According to RPBE, I bound to a monovacancy in nickel (Ni) (Fm-3m, no. 225) (FM state, I 12-fold coordinated to Ni) has a Bader charge on I of -0.03 e, an I Bader volume of 17.9 Å³, a μ(I) of 0.03 μB and a net magnetic moment change vs. the perfect lattice of -3.4 μB.

At the r²SCAN on r²SCAN+rVV10 geometries level, an I atom (bonded to Si) of intact adsorbed SiH2I2 on bare Si0.5Ge0.5(100), with buckled dimers (p(2×2)) (coverage 0.82 per nm²) (remark: one random arrangement of the alloy; at best metastable, as a reacted form is lower; less sure, as electrons probably drifted into a level that the hole pulls down) shows an atoms-in-molecules (AIM) charge on I with the core vacancy present and its charge counted of 0.10 e and an increase in the adsorbate's Bader electron population with the core hole (an overestimate of the charge transfer) of 0.31.

According to r²SCAN on r²SCAN+rVV10 geometries, an I atom (bonded to Hf; one of 4 alike) of intact adsorbed HfI4 on TMS-silylated amorphous SiO2 with 2.1 O-SiMe3 and 2.1 OH per nm² (surface coverage 0.69 nm⁻²) (remark: one small patch, and a learned potential made the glass; the surface is metastable, as it has a lower form) has an atoms-in-molecules (AIM) charge on I in the ground state of -0.56 e, an atoms-in-molecules (AIM) charge on I with the core vacancy present and its charge counted of 0.10 e, an increase in the adsorbate's Bader electron population with the core hole (an overestimate of the charge transfer) of 0.12 and a peak-to-peak variation of the initial-state iodine 3d5/2 shift among like atoms of 0.34 eV.

At the r2SCAN level, the I interstitial (I_i) in iridium oxide (IrO2) (P4_2/mnm, no. 136) (minimum-energy I site, neighbors: 3 O and 1 Ir, with Ir dislodged from host lattice sites) shows a Bader charge on I of 1.92 e and an I Bader volume of 14.1 Å³.

At the r2SCAN level, the I interstitial (I_i) in tungsten (W) (Pm-3n, no. 223) (lowest-energy site, I coordinated by 9 W, host W pushed off lattice sites) shows a Bader charge on I of -0.68 e and an I Bader volume of 18.4 Å³.

According to r2SCAN, the I interstitial (I_i) in titanium disilicide (TiSi2) (Fddd, no. 70) (lowest-energy site, I kicks out Si and occupies its site, I coordinated by 5 Ti and 10 Si, host Si displaced off-lattice) has a Bader charge on I of -0.65 e and an I Bader volume of 22.3 Å³.